formula, space group, functional, mixing energy relative to GaAlSe₃ and GaAlTe₃ in the Cc structure [meV/atom]
Ga₂Al₂Te₅Se, "P1, triclinic", DFT-LDA, 6.027